DFT results

| formula | functional | remark | 0 K thermochemical threshold energy [eV] |
|---|---|---|---|
| dissociative ionization of gaseous Lu(OH)2 to Lu(OH)⁺ + OH + 2e⁻ by electron impact | ωB97M-V//ωB97X-D3(BJ) | not checked against measurements | 11.13 |
| the gas-phase ion-pair formation e⁻ + W(CO)2(NH3) → W(CO)2⁻ + NH3⁺ + e⁻ | PBE0-D3(BJ)//ωB97X-D3(BJ) | not checked against measurements | 9.91 |